1. Ir2B3 (space group #194): vdW-DF3-opt1 density of states within about 0.4 eV of the Fermi level 0.242 states/eV per atom
2. Ti5NbAl2C4 (space group #156), neutral vacancy on the C sublattice (V_C) (site 4 of 4), 48-atom cell: r2SCAN+SOC density of states within about 0.4 eV of the Fermi level 0.354 states/eV per atom
3. Hf2Ti3N4 (space group #164), C on the N site (C_N) (site 2 of 2), 1 in 16: HSE12 density of states within about 0.4 eV of the Fermi level 0.278 states/eV per atom
4. B2 CoFe: r²SCAN density of states within about 0.4 eV of the Fermi level 0.411 states/eV per atom, spin polarisation near the Fermi level -35.81 %, largest spin moment on one atom 3.092 μB; vs measured: ordered moment 3.05 μB (ordered CsCl type, for Fe, approximate)
5. LaYGa2Al2 (space group #164), neutral vacancy on the Al sublattice (V_Al), 24-atom cell: HSEsol density of states within about 0.4 eV of the Fermi level 0.481 states/eV per atom
6. B11 TiAu (space group #129), Pt on the Au site (Pt_Au), 1 in 16: r²SCAN density of states within about 0.4 eV of the Fermi level 0.551 states/eV per atom
7. Sn2Si2CGe3 (space group Cmm2), P substituting for C (next to 4 Sn), 16.7% P: optB88-vdW density of states within about 0.4 eV of the Fermi level 0.093 states/eV per atom
8. Mn2Ni3Ge (space group #166), Ga on the Ge site (Ga_Ge), 1 in 4: HISS density of states within about 0.4 eV of the Fermi level 0.293 states/eV per atom, spin polarisation near the Fermi level -19.96 %, net spin moment of the cell 40.25 μB, largest spin moment on one atom 4.443 μB
9. Mo3ScCo8 (space group #1), close pair: HSE density of states within about 0.4 eV of the Fermi level 0.501 states/eV per atom, spin polarisation near the Fermi level 15.35 %, net spin moment of the cell 29.24 μB, largest spin moment on one atom 2.011 μB
10. Ti3InN (space group #65), neutral N self-interstitial (N_i), 30-atom cell: r²SCAN density of states within about 0.4 eV of the Fermi level 0.628 states/eV per atom
11. TaFeRhZn (space group #216): GGA-PBEsol density of states within about 0.4 eV of the Fermi level 0.318 states/eV per atom
12. CoNiAuCuN (space group #47): AM05 density of states within about 0.4 eV of the Fermi level 0.768 states/eV per atom, spin polarisation near the Fermi level -43.62 %, largest spin moment on one atom 1.148 μB
13. ZrAgAl (space group #194), Hg on the Al site (Hg_Al), 1 in 12: HSE density of states within about 0.4 eV of the Fermi level 0.567 states/eV per atom
14. Ti3Cr2Si3 (space group #193), neutral vacancy on the Si sublattice (V_Si), 32-atom cell: mBEEF (remark: doubtful: the average over energy may be far from the value at the Fermi level itself, and can even change the other way) density of states within about 0.4 eV of the Fermi level 0.680 states/eV per atom
15. Ta2Nb3VN6 (space group P-6m2): DFT-LDA density of states within about 0.4 eV of the Fermi level 0.281 states/eV per atom
16. HfZr7Si8 (space group #8): r²SCAN density of states within about 0.4 eV of the Fermi level 0.285 states/eV per atom, energy of mixing from HfSi and ZrSi in the Pnma structure 0.616 meV/atom